Calculated properties

A C atom (bonded to O and S, and to Si of the surface) of intact adsorbed COS on bare, unpassivated NiSi(010) (space group No. 62, Pnma setting, b shortest) (adsorption density 0.89 nm⁻²) was studied in RPBE ΔSCF on r²SCAN+rVV10 geometries (remark: not checked against measurements; the thin slab distorts; the surface is metastable, as it has a lower form), where its core-level C 1s binding-energy shift (relative to C bonded to O and S in gaseous COS, after adding the adsorbate-free surface's work function) equals -5.65 eV.
transition state 1 of the Ge(OH)3-OGeH3 + HF2⁻ reaction in water (Ge–O scission, cluster model of GeO2) (3 further explicit waters, etchant at 1 mol/L, associative path; at this point: Ge-F forms) was studied in B3LYP-D4/C-PCM, where its Ge-O distance (bond to the leaving group) equals 1.774 Å, its magnitude of the imaginary frequency equals 118 cm-1, its Ge-F distance (forming bond) equals 2.371 Å and its angle between the forming bond and the bond to the leaving group equals 81 degrees.
Within scalar-relativistic r²SCAN, an isolated system of one neutral cadmium atom and one neutral tellurium atom (lowest-energy spin-unrestricted solution found) is found to have an expectation value of S² (0.35 Å apart) of 0.00, an expectation value of S² (0.4 Å apart) of 0.00, an expectation value of S² (0.45 Å apart) of 0.00, an expectation value of S² (0.5 Å apart) of 2.00, an expectation value of S² (0.6 Å apart) of 2.00 and an expectation value of S² (0.7 Å apart) of 2.01.
Within LAK on r²SCAN geometries, an In atom (neighbours O at 2.03, 2.04, 2.06 and 2.09 Å; nearest metal Ga at 3.37 Å; 2.83 Å from the defect) at an O vacancy (charge +1; the missing O was bonded to 3 In and 1 Zn; nearest metals In at 1.9 Å, Zn at 2.2 Å, In at 2.5 Å, In at 2.8 Å and In at 2.9 Å) in amorphous InGaZnO4 of low density (5.53 g/cm³) (remark: a learned potential made the glass; this form is never the stable one in HSE06) is found to have a net s spin on the atom (in its PAW sphere) of 0.006 electrons, a net p spin on the atom (in its PAW sphere) of 0.002 electrons and a net d spin on the atom (in its PAW sphere) of 0.001 electrons.
Within r²SCAN+rVV10, V-substituted orthorhombic Pca2_1 ZrO2 (V on 12.5% of cation sites) compensated by vacancies on 3.12% of cation sites (σ = 0, Zr27V4O64 SQS (one configuration), monodomain, direction 1 = longest axis, direction 3 = +P defined from the fluorite structure) is found to have a clamped-ion piezoelectric constant e33 of 0.53 C/m², an internal-strain part of the piezoelectric constant e33 of -1.96 C/m² and a clamped-ion elastic constant C33 of 420 GPa.
Within r²SCAN-D4/SMD//B3LYP-D4, the aqueous cleavage of the Hf-O bond of HfF3-OSi(OH)3 (a cluster model of a silicate of Hf) by H3PO4 (3 further explicit waters, etchant at 1 mol/L, a path on which the metal first binds the new group) (remark: this method missed its lab check; the change with temperature is unreliable; rough, as its top isn't a saddle; the metal has fewer neighbors than in many solids, so may react far more easily than its film; the metal may hold too few waters; ωB97M-V's barriers on metals are below measured ones; forms with a further bridge, which can be much lower, were left out) is found to have a log10 of the Eyring rate per bond in s⁻¹ (80 °C, 1 mol/L of etchant) of 4.0 and a log10 of the Eyring rate per bond in s⁻¹ (160 °C, 1 mol/L of etchant) of 5.6.
HfI4 on low-cristobalite SiO2(101) with OSiMe3 and OH densities of 2.4 and 2.4 per nm², respectively (undissociated, 0.61 molecules/nm²) was studied in ωB97M-V//r²SCAN+rVV10 (remark: not checked against measurements; distant slab atoms move, so it may depend on the cell's size; one of several forms of this termination), where its adsorption energy (negative if bound) equals -0.69 eV.
the monoclinic P21/c phase of HfO2 with 75% of its cations replaced by Zr plane by plane in adjacent cation planes normal to a of the polar phase (variable-cell relaxation to zero stress, Zr24Hf8O64 supercell) was studied in r²SCAN+rVV10 (remark: not checked against measurements), where its energy relative to the polar Pca21 phase equals -36.5 meV per formula unit.
a Si dangling bond (O_3≡Si•) near the nitrided SiO2/Si(110) interface (6.1 Å into the amorphous SiO2 from interface 1, total charge 0, reaction: Si• + H2 → Si-H + H) was studied in HSE06 (remark: one path at one site in one model; this method missed its lab check), where its energy of the initial state relative to the neutral dangling bond alone and H2 in the gas equals 0.03 eV, its energy of the transition state relative to the neutral dangling bond alone and H2 in the gas equals 0.49 eV, its energy of the final state relative to the neutral dangling bond alone and H2 in the gas equals 0.36 eV and its reaction energy from separated reactants to separated products equals 0.32 eV.
Within r²SCAN molecular dynamics, one impact of a neutral 15 eV Ar atom on Cl/Si(100)-(2×1) (two Cl per dimer, one on each atom) (incident along the normal, aimed at a point 0.1 Å from the middle of the widest gap between the top atoms, on a line that passes 1.90 Å from Si 1.2 Å below the top and 0.15 Å from Si 2.5 Å below the top, slab at 0 K, depths below the host's highest atom, negative above it) (remark: one trajectory, not a mean) is found to have a distance from the projectile to its nearest atom (at 533.4 fs) of 4.01 Å.
Within ωB97M-V//ωB97X-D3(BJ), gaseous CoH (name: cobalt monohydride) (remark: a ground state's spin is unsure) is found to have a Co 4s share of the extra electron's orbital in the relaxed anion of 43 %, a H 1s share of the extra electron's orbital in the relaxed anion of 24 %, a share of the extra electron's orbital in the relaxed anion that lies outside the free atoms' occupied shells of 30 % and a root-mean-square radius of the extra electron's orbital in the relaxed anion of 2.4 Å.
Within RPBE//r²SCAN+rVV10, the reaction HCl(g) → Cl(surface) + 1/2 H2(g) on Cl adsorbed on clean Al(110), coverage 13.3 nm⁻² (periodic surface cell, 0.90 nm² in area) (remark: r2SCAN+rVV10 missed its lab check; a rebuilt layer, which a real surface needn't reach) is found to have a mean reaction energy (from zero up to this coverage) of -1.07 eV.
Within PBE0-D3(BJ)/SMD//B3LYP-D4, the aqueous cleavage of the P-O bond of PO(OH)2-OSi(OH)3 (a cluster model of phosphosilicate glass) by F⁻ (associative pathway, 3 additional explicit waters, etchant concentration 1 mol/L) (remark: this method missed its lab check; the change with temperature is unreliable) is found to have a log10 of the Eyring rate per bond in s⁻¹ (80 °C, 1 mol/L of etchant) of -4.6.
Within r²SCAN with spin–orbit coupling + Boltzmann transport with a constant mean free path, LiIrGa2 (Fm-3m) (r2SCAN structure) (remark: the same calculation in r2SCAN missed its lab check) is found to have an ordinary weak-field Hall coefficient at 295 K (negative if electron-like) of 0.436 ×10⁻¹⁰ m³/C.
the gas-phase reaction Mo(EtCp)2H2 → Mo(EtCp)2H + H was studied in a collision-limit estimate on ωB97M-V//PBE0-D3(BJ) (remark: not checked against measurements), where its log10 of an upper bound on the high-pressure rate constant in s⁻¹ (200 °C) equals -13.3, its log10 of an upper bound on the high-pressure rate constant in s⁻¹ (300 °C) equals -8.0 and its log10 of an upper bound on the high-pressure rate constant in s⁻¹ (400 °C) equals -4.3.
Within harmonic transition-state theory on r²SCAN+rVV10//rev-vdW-DF2, the reaction MoH2Cp2* → MoHCp2* + H* on Mo(111) (remark: the same calculation in rev-vdW-DF2 missed its lab check on barriers; it probably has a faster way to split) is found to have a log10 of the forward rate constant in s⁻¹ (200 °C) of 12.5, a log10 of the forward rate constant in s⁻¹ (300 °C) of 12.6, a log10 of the forward rate constant in s⁻¹ (400 °C) of 12.7, a log10 of the backward rate constant in s⁻¹ (300 °C, per site at unit coverages) of -2.4 and a log10 of the reaction probability per collision from the gas (300 °C) of 0.0.
An In atom (neighbours O at 2.06, 2.14, 2.15, 2.18, 2.27 and 2.43 Å; nearest metal Zn at 3.11 Å; 4.31 Å from the defect) at an O vacancy (charge +1; the missing O was bonded to 3 Ga; nearest metals Ga at 1.7 Å, Ga at 2.7 Å, Ga at 3.2 Å, Zn at 3.3 Å and Zn at 3.4 Å) in amorphous 1:2:1 indium-gallium-zinc oxide was studied in LAK on r²SCAN geometries (remark: a learned potential made the glass; this form is never the stable one in HSE06), where its net s spin on the atom (in its PAW sphere) equals 0.002 electrons, its net p spin on the atom (in its PAW sphere) equals 0.000 electrons and its net d spin on the atom (in its PAW sphere) equals 0.000 electrons.
Within r2SCAN, Ta substituting for Al in alpha-Al2O3 is found to have a Bader charge of the Ta atom (defect charge +2) of 3.05 e, a Bader charge of the Ta atom (defect charge +1) of 2.59 e, a Bader charge of the Ta atom (defect charge 0) of 2.07 e, a Bader charge of the Ta atom (defect charge -1) of 1.50 e and a Bader charge of the Ta atom (defect charge -2) of 0.90 e.
Si3Ge (P-4m2) with Sb on 2.08% of the Si sites (7.5×10²⁰ cm⁻³) (ordered alloy, periodic array of neutral dopants, site beside 2 Si and 2 Ge, at the undoped r2SCAN lattice, site symmetry mm2, no spin-orbit coupling) was studied in HSE06 on r²SCAN geometries (remark: this method missed its lab check; another form is close in energy, and other methods may prefer it), where its optical effective mass (undoped host with as many electrons in rigid bands) equals 0.433 m_e and its unscreened plasma energy (undoped host with as many electrons in rigid bands) equals 1.55 eV.
Within HSE06 ΔSCF on r²SCAN geometries, an O atom (neighbours Ga at 1.85 Å (which has 4 O), Zn at 1.89 Å (4 O), In at 2.05 Å (5 O); 3.82 Å from the defect) at an O vacancy (charge +2; the missing O was bonded to 1 In and 2 Ga; nearest metals Ga at 1.7 Å, Ga at 2.1 Å, In at 2.8 Å, Zn at 3.0 Å and Ga at 3.4 Å) in amorphous 1:4:1 indium-gallium-zinc oxide (remark: not checked against measurements; a learned potential made the glass; without the cell's charged background, about 0.2 eV higher per unit of positive charge) is found to have a core-level O 1s binding-energy shift (relative to its element's mean in the defect-free film) of -0.68 eV.
A neutral Ti vacancy in TiSi (Pnma) (removed Ti referred to the pure element) was studied in RPBE on rescaled r²SCAN geometries (remark: not checked against measurements), where its formation energy equals 3.10 eV.
the gas-phase dissociative ionization e⁻ + AlCl2(OiPr) → AlCl2 + OiPr⁺ (rearranged) + 2 e⁻ was studied in ωB97M-V//ωB97X-D3(BJ) (remark: not checked against measurements), where its thermochemical threshold energy at 0 K equals 10.50 eV.
Within r²SCAN-D4//ωB97X-D3(BJ), gaseous SnCl2(OMe2) (name: dichloro(dimethyl ether)tin) (remark: not checked against measurements) is found to have a vertical ionization energy of 9.06 eV, an adiabatic ionization energy of 8.60 eV, an adiabatic electron affinity (the anion is in loosely held pieces) of 1.16 eV and an anion vertical detachment energy (the anion is in loosely held pieces) of 1.96 eV.
B on Si's site next to P on Si's site in Si2N2O (Cmc21) (charge 0, atom: O with 1 P at 1.48 Å, 1.5 Å from the defect) was studied in PBEsol ΔSCF on r²SCAN geometries (remark: such values missed their lab check), where its core-level O 1s binding-energy shift (relative to the perfect crystal) equals -1.48 eV.